Computed values

PBEsol ΔSCF on r2SCAN+rVV10 geometries gives a surface Hf atom (bonded to 5 O and N, and to F of the adsorbate; 1.2 Å below the adsorbate-free surface's top heavy atom) beside intact adsorbed MoF6 on aminated m-HfO2(001) (3.8 μ-NH2 nm⁻², 3.8 μ-OH nm⁻²) (areal coverage of 0.95 per square nanometer) (remark: its lab check passed, but had no case like this; the surface is metastable, as it has a lower form; at best metastable, as a reacted form is lower; less sure for a transition metal in a compound) a hafnium 4f7/2 core-electron binding energy shift (ΔCEBE) from the same level in the substrate of -0.12 eV.